Computed values

Crystal  System  Functional  Remark  Result
reaction MoCp(CO)(NO)* → Mo(CO)(NO)* + (Cp)* on Mo(110)  -  r2SCAN+rVV10//rev-vdW-DF2  this method puts whole depositions too far uphill  reaction energy with each species adsorbed separately 0.31 eV
Ru(0001) clean surface  reaction SiH2Cl2 → SiH2Cl* + Cl* (dissociative adsorption), A = 1.01 nm² per surface cell  RPBE//r2SCAN+rVV10  not checked against measurements; other bonds change too  ΔE_rxn from the separated reactants to the product -2.27 eV